{"compound": "monoclinic zirconia", "space_group": "P2_1/c", "system": "(F_O + H_i) complex, charge +1, spin 1/2, on the O site with 3 Zr at a mean 2.09 Å, about C1 symmetry, nucleus: Zr with 7 O at 2.07 to 2.31 Å, 3.31 Å from the atom with the most spin", "method": "r2SCAN on HSE06 geometries", "remark": "not checked against measurements; this charge is never the stable one", "quadrupolar coupling constant of ⁹¹Zr [MHz]": -21.4}